Computed values

crystal & case & method & result \\
\hline
the gas-phase protolysis Rh(acac)3 + HCl → Rh(acac)2Cl + Hacac & Hacac: acetylacetone (enol), acac: acetylacetonate & ωB97X-D3(BJ) & Rh-O distance (reacting bond in the first reactant) 2.00 Å; Rh-O Mayer bond order (reacting bond in the first reactant) 1.11; Hirshfeld charge on the Rh in the first reactant 0.56 e; H-Cl distance (reacting bond in the second reactant) 1.28 Å; H-Cl Mayer bond order (reacting bond in the second reactant) 0.99 \\
transition state of the gas-phase ligand exchange Rh(acac)3 + BH3 → RhH(acac)2 + BH2OC(CH3)(CHC(CH3)(O)) & singlet path, step 2 of 2; acac: acetylacetonate & ωB97X-D3(BJ) & Rh-O distance (bond that the reaction breaks) 2.12 Å; Rh-O Mayer bond order (bond that the reaction breaks) 0.28; B-H distance (bond that the reaction breaks) 2.89 Å; B-H Mayer bond order (bond that the reaction breaks) 0.00; Rh-H distance (bond that the reaction forms) 1.52 Å; Rh-H Mayer bond order (bond that the reaction forms) 0.95 \\